First-principles data

At the r2SCAN with semicore states level, an O atom (bonded to 1 In and 2 Zn at 1.91 to 2.06 Å) in amorphous InGaZnO4 with a low mass density of 4.75 g cm⁻³ (non-defective cell, melt-quench realization 5) (remark: such values missed their lab check; a learned potential made the glass) shows a ¹⁷O NMR quadrupolar coupling parameter C_Q of 5.31 MHz. At the HSE06 level, Ni_{i} in alpha-aluminum oxide (defect charge +2, spin magnetic moment 2 μ_B) shows a nickel–oxygen distance for the 6 closest oxygen neighbors of 1.97 Å, a Ni–O stretching force constant for the 6 nearest O neighbors of 8.2 eV/Å², a nickel–aluminum distance for the 2 closest aluminum neighbors of 2.24 Å and a Ni–Al stretching force constant for the 2 nearest Al neighbors of 9.6 eV/Å². According to r2SCAN on PBEsol geometries, Si randomly substituted for Mo in Mo (molybdenum) [Im-3m] (defect-to-lattice-site ratio 12.0:100) has a rough proportion of the projected density of states (PDOS) at the Fermi energy due to molybdenum of 99 % and a rough proportion of the projected density of states (PDOS) at the Fermi energy due to silicon of 1 %. At the ωB97M-V//ωB97X-D3(BJ) level, the fragmentation of gas-phase FeH(CO)2⁺ to CO⁺ and neutral FeH(CO) (remark: not checked against measurements; a ground state's spin is unsure; a structure keeps a stray imaginary mode) shows a D(0 K) of 7.55 eV. At the PBEsol level, the perovskite polymorph of PbTiO3 ((001) film at +3% biaxial strain, space group Pmc21, pseudocubic axes a ≤ b) (remark: not checked against measurements; functionals give different space groups) shows a mean Ti polar displacement ⟨u_a⟩ of 0.243 Å, a site-averaged Ti polar displacement δ_b of 0.243 Å and an average Ti polar off-centering along c of 0.000 Å. According to DD-PBE0 on HSE06 geometries, the Vac_{Si}-Vac_{O} associate in quartz (silicon dioxide) [P3221] (charge -1, spin 1/2, about C1 symmetry, nucleus: Si with 4 O at 1.60 to 1.62 Å, 6.52 Å from the atom with the most spin) (remark: the isotropic part lacks core polarization) has a ²⁹Si Fermi contact term of -1.09 MHz and a b(²⁹Si) (A∥ = a + 2b) of -0.37 MHz. According to LAK on r2SCAN geometries, an In atom (with a share of the trapped electrons; neighbours O at 2.24, 2.24, 2.26 and 2.32 Å; nearest metal Zn at 2.72 Å; 2.08 Å from the defect) at an O vacancy (charge 0; the missing O was bonded to 3 In and 1 Zn; nearest metals Zn at 1.8 Å, In at 2.1 Å, In at 2.6 Å, In at 2.7 Å and Ga at 3.1 Å) in a-InGaZnO (In:Ga:Zn = 4:2:3) (remark: such values missed their lab check, which had only other elements; a learned potential made the glass) has a ¹¹⁵In quadrupolar coupling constant C_Q of -288 MHz and a quadrupolar asymmetry parameter η_Q of 0.42. According to r2SCAN+rVV10, the TiB2/o-Hf0.5Zr0.5O2/TiB2 stack in short circuit ((001)-oriented Pca2_1 film, Ti-terminated (0001) electrodes) (8 cation planes thick, ordered alloy, AlB2-type TiB2 strained to fit the film, abrupt single-domain model, polarization counted from cubic fluorite, at the interface that the polarization points toward) (remark: not checked against measurements; the film reconstructed here) has an areal density of contacts between oxygen in the film and titanium in the electrode of 22.7 per nm², a minimum d(O–Ti) across the interface (film O, electrode Ti) of 1.99 Å, an avg. contact length, film O to electrode Ti of 2.21 Å, an areal density of contacts between hafnium in the film and titanium in the electrode of 13.9 per nm², a minimum d(Hf–Ti) across the interface (film Hf, electrode Ti) of 2.87 Å and an avg. contact length, film Hf to electrode Ti of 3.33 Å. According to rev-vdW-DF2, Ga-site vacancy in a freestanding two-dimensional GaTe monolayer (remark: such values missed their lab check) has a (-/2-) CTL above the VBM of 2.12 eV, a (-/2-) CTL below the CBM of -0.66 eV and a vacuum-aligned ε(-1/-2) of -3.38 eV. According to RPBE//rev-vdW-DF2, SiF on the Si-terminated (10-12) surface of TaSi2 (remark: the same calculation in rev-vdW-DF2 missed its lab check) has a formation energy (gas-phase references: HF, SiH4, H2) of -1.31 eV. At the rev-vdW-DF2 level, the band of the bend of SiH bonded to Ge and two Si (2 modes per cell) at the reacting site before the step Cl* + H* → HCl(g) (at two bonded surface atoms (Ge-Cl and Ge-H)) on otherwise H-passivated (110) surface of Si (1.3 nm² surface cell) shows an intensity-weighted mean harmonic frequency of 601 1/cm. At the ωB97M-V//ωB97X-D3(BJ) level, the process GaF3(g) + e⁻ → GaF2(g) + F⁺(g) + 2e⁻ (remark: not checked against measurements) shows a 0 K thermochemical threshold energy of 22.50 eV. At the transition-state theory on r2SCAN+rVV10 level, the reaction [C2H3O2]* + HfCpCl3 → Cl* + [C2H3O2]Hf(C5H5)Cl2* (HfCpCl3 = trichloro(cyclopentadienyl)hafnium) at a full inhibitor layer of acetic acid (bound by AcOH → C2H3O2* + ½ H2; 7.6 per nm²) on pristine Ru(0001) (surface cell area 1.57 nm², p = 10 Pa) (remark: not checked against measurements; a higher saddle may lie on the way; a product has no bond to the surface, and might desorb; with estimated vibrations) shows a log10 of the reverse rate constant in s⁻¹ at 250 °C of -13.6. According to r2SCAN+rVV10, the reaction La-O + H2O → La-OH + H-O of one molecule with one La-O bond in amorphous La2Si2O7 (at one 2.64 Å bond picked as typical, with the attacked La bonded to 8 O, and the leaving O to 1 Si and 3 La at angles of 94°, 98° and 113° to the bond, at the transition state) (remark: a learned potential made the glass; other bonds change too; the attacked bond doesn't fully break; a higher saddle may lie on the way) has a Bader charge on the attacked La atom of 2.20 e, a Bader charge on the leaving O atom of -1.47 e, a QTAIM charge of the molecule's O atom of -1.34 e and a QTAIM charge of the transferred H atom of 0.62 e. At the LAK on r2SCAN geometries level, an H atom (of a hydroxyl; nearest O at 0.985 and 1.86 Å; its O has Zn at 2.05 Å (which has 4 O), Zn at 2.06 Å (4 O), Zn at 2.08 Å (5 O)) at interstitial H (charge +1; as a hydroxyl; nearest metals Zn at 2.5 Å, Zn at 2.5 Å, Zn at 2.6 Å, Zn at 2.6 Å and Zn at 2.6 Å) in amorphous oxide of In and Zn in the atomic ratio 1:3 (remark: such values missed their lab check, which had only other elements; a learned potential made the glass; includes a lasting rearrangement of the glass) shows a C_Q(²H) of 0.234 MHz and a quadrupolar asymmetry parameter η_Q of 0.07. According to r2SCAN+rVV10, zinc blende Zn0.67Mg0.33O with Sn on 2.08% of the cation sites and compensating vacancies on 2.08% of the cation sites (stress-free, one quasi-random Zn30Mg16SnO48 cell) has an average QTAIM atomic charge of Zn of 1.27 e, an average QTAIM atomic charge of Mg of 1.73 e, an average QTAIM atomic charge of Sn of 2.36 e and an average QTAIM atomic charge of O of -1.42 e.